Mo in Im-3m, (100) cleavage through a layer of substitutional Se on Mo sites, Se areal density 2.52 nm⁻², i.e. 1 per 4 in-plane primitive cells, uncharged cell, interlayer spacing 1.58 Å at the cut / PBEsol on rescaled r2SCAN geometries (remark: the same calculation in r2SCAN missed its lab check; may be of another magnetic state) / relaxed ΔW_sep per Se atom (bulk-to-surface E_seg, negative if embrittling) -2.86 eV / relative change in relaxed work of separation with respect to the pure crystal -16.5 %